Task: estimate the DFT (r2SCAN) result for La2Rh7 [R-3m].
Answer: interband ε2 (0.5 eV) 106, interband ε2 (0.75 eV) 63, interband ε2 (1 eV) 44, interband ε2 (1.25 eV) 44, interband ε2 (1.5 eV) 42 and interband ε2 (2 eV) 26